HSE06 on r2SCAN geometries run on amorphous Ga-Zn oxide (Ga:Zn = 1:2), O atom (bonded to 1 Ga and 3 Zn; 2.98 Å from the defect) at an O vacancy holding two H (charge 0; as two H on metals; the missing O was bonded to 2 Ga and 1 Zn; nearest metals Zn at 1.7 Å, Ga at 2.3 Å, Ga at 2.3 Å, Zn at 3.4 Å and Ga at 3.4 Å) (remark: such values missed their lab check; a learned potential made the glass) finished: ¹⁷O C_Q = 2.72 MHz
HSE06 on r2SCAN geometries run on amorphous In-Ga oxide (In:Ga = 1:5), O atom (bonded to 3 Ga at 1.85 to 1.96 Å), defect-free, quenched sample 5 (remark: such values missed their lab check; a learned potential made the glass) finished: ¹⁷O C_Q = 6.73 MHz